Calculations on the beta-trigermanium tetranitride(0001) surface (No. 176) (7.7 Å thick film) with PBEsol+D3 yield an ionization potential of 5.97 eV.
With LDA, we obtain for a (11-20)-oriented surface of titanium tantalum carbide (TiTa3C3) (No. 160) (7.7 Å thick film) a work function of 4.12 eV.
With PBE, we obtain for Al1 In2 P1 Sb2 (No. 156) (remark: doubtful: it includes the strain energy of another functional's geometry) a formation energy of -0.11 eV per atom.
With rev-vdW-DF2, we obtain for a two-dimensional (2D) nanosheet of Ge1 Se2 Sn1 (No. 11) (4-layer) a mean distance to the nearest neighbour of 2.642 Å, a height between the outermost atoms of 19.82 Å and a mean spacing of the layers of 5.719 Å.
With LAK, we obtain for Cl_C in zirconium sulfocarbide MAX phase (1/8 substitution) a density of states within about 0.4 eV of the Fermi level of 0.362 states/eV per atom.
With r²SCAN, we obtain for a (010)-oriented surface of mercury phosphide (HgP4) (No. 14) (10.4 Å thick film) a surface energy of 0.72 J/m².
With WC, we obtain for N_O (site 1 of 3) in C1 O6 Si2 (No. 5) (16.7% N doping) a net spin moment of the cell of 1 μB and a largest spin moment on one atom of 0.294 μB.
Calculations on CaSiGe (P3m1) with PBE yield a density of states within about 0.4 eV of the Fermi level of 0.149 states/eV per atom and an energy of mixing from CaGe2 and CaSi2 in the P-3m1 structure of 19.83 meV/atom.
Calculations on a sheet of InGaSe2 (R3m) (2 layers) with PBE+D3 (remark: doubtful) yield an electron affinity of 4.34 eV.
With PBE, we obtain for a (11-20)-oriented surface of MgGeN2 (magnesium germanium nitride) (No. 156) (8.0 Å thick film) an ionization potential of 4.99 eV.
With LDA, we obtain for the intermetallic Co3Al8(100) surface (No. 12) (12.1 Å thick film) a work function of 4.21 eV.
With RPBE+D3, we obtain for A-type lanthanum sesquioxide a calculated smallest direct gap of 4.088 eV. As measured, La2O3 (C-form, Ia-3) has an optical gap of 5.6 eV (film, onset of strong absorption, UV absorption edge).